{"formula": "3R-MoS2", "sg": "R3m", "case": "Zn atom occupying a Mo lattice site, growth conditions chosen to minimise the dopant's formation energy, chemical potentials of -1.95 eV (Zn) and -2.97 eV (Mo) referenced to the elements", "xc": "r²SCAN+rVV10 with HSE06 band edges", "remark": "an unsure finite-size correction; not checked against measurements", "formation energy (charge -3, Fermi level at VBM) [eV]": 7.06, "formation energy (charge -4, Fermi level at VBM) [eV]": 8.84}
{"formula": "hexagonal La2O3", "sg": "P-3m1", "case": "Ta atom occupying a La lattice site, atoms exchanged with reservoirs of the pure elements", "xc": "HSE06", "remark": "a hybrid suits this metal reservoir poorly; not checked against measurements", "formation energy (charge -4, Fermi level at VBM) [eV]": 23.33}
{"formula": "sinoite (Si2ON2)", "case": "Ce atom occupying a Si lattice site, growth conditions chosen to minimise the dopant's formation energy, chemical potentials of -3.86 eV (Ce) and -1.6 eV (Si) referenced to the elements", "xc": "r²SCAN with HSE06 band edges + a polaron self-interaction correction", "remark": "not converged with the cell's size; not checked against measurements", "formation energy (charge +1, Fermi level at VBM) [eV]": 3.43}
{"formula": "ferroelectric orthorhombic HfO2", "case": "Cr interstitial, atoms exchanged with reservoirs of the pure elements", "xc": "HSE06", "remark": "a lower state may be missing; an unsure finite-size correction; a hybrid suits this metal reservoir poorly; not checked against measurements", "formation energy (charge +5, Fermi level at VBM) [eV]": -7.76}
{"formula": "monoclinic ZrO2", "case": "Ru atom occupying a Zr lattice site, growth conditions chosen to minimise the dopant's formation energy, chemical potentials of 0 eV (Ru) and -7.65 eV (Zr) referenced to the elements", "xc": "r²SCAN with HSE06 band edges", "remark": "not checked against measurements", "formation energy (charge +4, Fermi level at VBM) [eV]": -1.99, "formation energy (charge +2, Fermi level at VBM) [eV]": -1.56, "formation energy (charge +1, Fermi level at VBM) [eV]": -0.72, "formation energy (charge 0, Fermi level at VBM) [eV]": 1.45, "formation energy (charge -1, Fermi level at VBM) [eV]": 4.33, "formation energy (charge -2, Fermi level at VBM) [eV]": 8.27}
{"formula": "ferroelectric LiTaO3", "sg": "R3c", "case": "Ga on Ta's site, with chemical potentials relative to the elements of 0 eV for Ga and 0 eV for Ta", "xc": "r²SCAN with HSE06 band edges", "remark": "not checked against measurements", "formation energy (charge +4, Fermi level at VBM) [eV]": 4.29, "formation energy (charge +3, Fermi level at VBM) [eV]": 4.61, "formation energy (charge +2, Fermi level at VBM) [eV]": 6.01, "formation energy (charge +1, Fermi level at VBM) [eV]": 7.30, "formation energy (charge 0, Fermi level at VBM) [eV]": 8.94, "formation energy (charge -1, Fermi level at VBM) [eV]": 10.05}
{"formula": "wurtzite AlN", "sg": "P63mc", "case": "Sc on Al's site, in the growth that favours it most, with chemical potentials relative to the elements of -1.31 eV for Sc and -0.21 eV for Al", "xc": "r²SCAN with HSE06 band edges + a polaron self-interaction correction", "remark": "not checked against measurements", "formation energy (charge +1, Fermi level at VBM) [eV]": 1.11}
{"formula": "wurtzite CdS", "sg": "P6_3mc", "case": "As atom occupying a S lattice site, growth conditions chosen to minimise the dopant's formation energy, chemical potentials of -0.1 eV (As) and -1.38 eV (S) referenced to the elements", "xc": "r²SCAN+rVV10 with HSE06 band edges + a polaron self-interaction correction", "remark": "not checked against measurements", "formation energy (charge 0, Fermi level at VBM) [eV]": 1.27}
{"formula": "anatase TiO2", "case": "Pt atom occupying a Ti lattice site, growth conditions chosen to minimise the dopant's formation energy, chemical potentials of 0 eV (Pt) and -7.8 eV (Ti) referenced to the elements", "xc": "r²SCAN with HSE06 band edges", "remark": "not checked against measurements", "formation energy (charge +3, Fermi level at VBM) [eV]": -1.71, "formation energy (charge +2, Fermi level at VBM) [eV]": -0.96, "formation energy (charge +1, Fermi level at VBM) [eV]": 0.15, "formation energy (charge 0, Fermi level at VBM) [eV]": 1.45, "formation energy (charge -1, Fermi level at VBM) [eV]": 4.85, "formation energy (charge -2, Fermi level at VBM) [eV]": 7.99}
{"formula": "α-Ga2O3", "sg": "R-3c", "case": "interstitial Cl, in the growth that favours it most, with chemical potentials relative to the elements of -1.2 eV for Cl", "xc": "r²SCAN with HSE06 band edges", "remark": "a lower state may be missing; not checked against measurements", "formation energy (charge +2, Fermi level at VBM) [eV]": 3.84, "formation energy (charge +1, Fermi level at VBM) [eV]": 5.06, "formation energy (charge 0, Fermi level at VBM) [eV]": 8.47, "formation energy ΔEf with the Fermi level at the center of the bandgap [eV]": 7.38}
{"formula": "ordered Hf0.5Zr0.5O2", "sg": "P-1", "case": "C atom occupying a Hf lattice site, ordered alloy, at the chemical-potential limit that minimizes the defect formation energy, μ_C = -1.89 eV and μ_Hf = -9.21 eV referenced to the elements", "xc": "r²SCAN with HSE06 band edges", "remark": "not checked against measurements", "formation energy (charge 0, Fermi level at VBM) [eV]": 2.00, "formation energy (charge -1, Fermi level at VBM) [eV]": 6.34, "formation energy (charge -2, Fermi level at VBM) [eV]": 10.89, "formation energy ΔEf with the Fermi level at the center of the bandgap [eV]": 2.00}
{"formula": "2H-WSe2", "sg": "P6_3/mmc", "case": "Al interstitial, at the chemical-potential limit giving the lowest formation energy, Δμ(Al) = -1.1 eV (elemental reference)", "xc": "r²SCAN+rVV10 with HSE06 band edges + a hydrogenic model with r²SCAN's band mass", "remark": "a lower state may be missing; not checked against measurements", "formation energy (charge 0, Fermi level at VBM) [eV]": 4.17}
{"formula": "wurtzite BeO", "case": "Si atom occupying a Be lattice site, atoms exchanged with reservoirs of the pure elements", "xc": "HSE06", "remark": "not converged with the cell's size; not checked against measurements", "formation energy (charge -4, Fermi level at VBM) [eV]": 39.84}
{"formula": "diamond-cubic Ge", "case": "Cl interstitial, at the chemical-potential limit giving the lowest formation energy, Δμ(Cl) = -1.37 eV (elemental reference)", "xc": "r²SCAN with HSE06 band edges", "remark": "an unsure finite-size correction; a lower state may be missing; not checked against measurements", "formation energy (charge +1, Fermi level at VBM) [eV]": 2.89, "formation energy ΔEf with the Fermi level at the center of the bandgap [eV]": 3.27}